GaN in P63/mmc
functional: SevenNet-l3i5 (machine-learned potential)
remark: doubtful: it includes the strain energy of another functional's geometry
E_f: -0.13 eV/atom
lab value: GaN (P63mc): formation enthalpy -37.7 kcal/mol (N2 equilibrium pressure)

MoTe2, sheet, -1% uniaxial strain in its plane, at right angles to a shortest lattice vector
functional: PBE
remark: doubtful
density of electronic states g(E) within roughly 0.2 eV on either side of the Fermi level: 0.173 states/eV per atom

MoAsF in R3m, +0.75% [1-100] uniaxial strain
functional: rVV10
theoretical E_g (direct): 1.276 eV

KRhIn in F-43m
functional: SevenNet-0 (machine-learned potential)
Hill shear modulus: 17.92 GPa
Young's modulus E in the Hill approximation: 46.99 GPa
elastic stiffness coefficient c11: 80.89 GPa
elastic stiffness coefficient c12: 21.84 GPa
elastic stiffness coefficient c44: 12.67 GPa
polycrystalline Poisson's ratio ν (Hill average): 0.311

CoPtNi in I4mm
functional: PBE
E_f: -0.05 eV/atom

Na2TaNbP4 in C2/m
functional: PET-OMat-S (machine-learned potential)
incompressibility: 57 GPa

ZrTa5C6 in P-3m1, -3% biaxial strain in the (0001) plane
functional: r2SCAN
average volume per atom: 11.0 A^3/atom

Sc2InN3 in P-3m1, (0001) plane strained biaxially by +3%
functional: LDA
strain perpendicular to the (0001) plane: -1.661 %

B3 ZnO, (111) plane strained biaxially by +2%
functional: PBE
theoretical E_g (direct): 0.570 eV
lab value: unstrained ZnO (zinc blende, F-43m): band gap 3.27 eV

RbH2PO3Te in Cm
functional: r2SCAN
average electron effective mass: 0.74 mₑ

HfMoN2 in P3m1
functional: PBE
E_f: -0.84 eV/atom

tetragonal CaTiO3 in I4/mcm, (001) plane strained biaxially by -1.2%
functional: PBEsol+U
theoretical E_g (direct): 2.801 eV
lab value: unstrained CaTiO3 (orthorhombic perovskite, Pnma): smallest direct gap 3.5 eV (Gamma-Gamma, approximate)